amorphous HfO₂ with 6.7 OH per 100 Å² of surface, reaction O-H* + HfCl4 → O-HfCl3* + HCl at a full inhibitor layer of isopropanol (bound by iPrOH + OH* → C3H7O* + H2O; 5.0 per nm²), 1.19 nm² slab cell, gas phase at 10 Pa / transition-state theory on rev-vdW-DF2//r2SCAN+rVV10 (remark: not checked against measurements; from a constrained structure, not a true saddle; includes a rearrangement of the surface; one patch of a glass that a learned potential made; other bonds change too; with estimated vibrations) / lg(r_net / s⁻¹) per site, competing pathways excluded, T = 150 °C: -25.3 / lg(r_net / s⁻¹) per site, competing pathways excluded, T = 250 °C: -20.7 / lg(r_net / s⁻¹) per site, competing pathways excluded, T = 350 °C: -17.5
Ru(0001) (clean surface), reaction [C3H4F3S]* + HfCl4 → Cl* + [C3H4F3S]HfCl3 at a full inhibitor layer of CF3C2H4SH (bound by CF3C2H4SH → C3H4SF3* + ½ H2; 5.7 per nm²), less one molecule per cell,, 1.57 nm² slab cell, gas phase at 10 Pa / transition-state theory on rev-vdW-DF2//r2SCAN+rVV10 (remark: not checked against measurements; from a constrained structure, not a true saddle; the products lie above the transition state; the reference layer relaxed to a lower form; the separated products may be too high; the top may be a constrained point on the way into the layer; with estimated vibrations) / lg(r_net / s⁻¹) per site, competing pathways excluded, T = 150 °C: -7.6 / lg(r_net / s⁻¹) per site, competing pathways excluded, T = 250 °C: -6.2 / lg(r_net / s⁻¹) per site, competing pathways excluded, T = 350 °C: -5.2
clean (100)-oriented TiN surface, reaction [C4H9S]* + LaCp3 → C5H5* + [C4H9S]La(C5H5)2 (LaCp3 = tris(cyclopentadienyl)lanthanum) at a full inhibitor layer of butanethiol (bound by BuSH → C4H9S* + ½ H2; 5.6 per nm²), 1.78 nm² slab cell, gas phase at 10 Pa / transition-state theory on rev-vdW-DF2//r2SCAN+rVV10 (remark: not checked against measurements; an inhibitor lifts off the surface, over an unknown barrier; from a constrained structure, not a true saddle; the final products' energy is unknown; the reference layer relaxed to a lower form; with estimated vibrations) / lg(r_net / s⁻¹) per site, competing pathways excluded, T = 150 °C: -51.8 / lg(r_net / s⁻¹) per site, competing pathways excluded, T = 250 °C: -42.1 / lg(r_net / s⁻¹) per site, competing pathways excluded, T = 350 °C: -35.5
bare W(110), reaction Hf(NMe2)4 → Hf(NMe2)3* + NMe2* (Hf(NMe2)4 = tetrakis(dimethylamido)hafnium) at a full inhibitor layer of aniline (bound by aniline → C6H6N* + ½ H2; 2.7 per nm²), less one molecule per cell,, 1.48 nm² cell, gas at 10 Pa / transition-state theory on optB88-vdW//r2SCAN+rVV10 (remark: not checked against measurements; from a constrained structure, not a true saddle; the product can fall back, so it assumes a further step that takes 1 s; with estimated vibrations) / lg(r_net / s⁻¹) per site, competing pathways excluded, T = 150 °C: -18.2 / lg(r_net / s⁻¹) per site, competing pathways excluded, T = 250 °C: -18.5 / lg(r_net / s⁻¹) per site, competing pathways excluded, T = 350 °C: -18.7
amorphous SiO₂ with 4.1 OH per 100 Å² of surface, reaction O-H* + Ru(EtCp)2 → O-Ru(EtCp)* + EtCpH (Ru(EtCp)2 = bis(ethylcyclopentadienyl)ruthenium) at a full inhibitor layer of (dimethylamino)dimethyl(3,3,3-trifluoropropyl)silane (bound by SiMe2(C2H4CF3)(NMe2) + H* → SiC5H10F3* + C2H7N; 2.1 per nm²), 1.45 nm² slab cell, gas phase at 10 Pa / transition-state theory on ωB97M-V//r2SCAN+rVV10 (remark: not checked against measurements; an unconfirmed saddle; one patch of a glass that a learned potential made; the separated products may be too high; the slab has a lower form; with estimated vibrations) / lg(r_net / s⁻¹) per site, competing pathways excluded, T = 150 °C: -29.4 / lg(r_net / s⁻¹) per site, competing pathways excluded, T = 250 °C: -24.4 / lg(r_net / s⁻¹) per site, competing pathways excluded, T = 350 °C: -21.0
Cu(111) (clean surface), reaction Ru(EtCp)2 → C14H17Ru* + H* (by C-H scission; Ru(EtCp)2 = bis(ethylcyclopentadienyl)ruthenium) at a full inhibitor layer of octylphosphonic acid (bound by OctPO3H2 → PC8H18O3* + ½ H2; 5.4 per nm²), 1.48 nm² slab cell, gas phase at 10 Pa / transition-state theory on optB88-vdW//r2SCAN+rVV10 (remark: not checked against measurements; a surface atom is drawn up, over an unknown barrier; from a constrained structure, not a true saddle; the final products' energy is unknown; the inhibitors move aside, over an unknown barrier; with estimated vibrations) / lg(r_net / s⁻¹) per site, competing pathways excluded, T = 150 °C: -70.3 / lg(r_net / s⁻¹) per site, competing pathways excluded, T = 250 °C: -57.0 / lg(r_net / s⁻¹) per site, competing pathways excluded, T = 350 °C: -47.9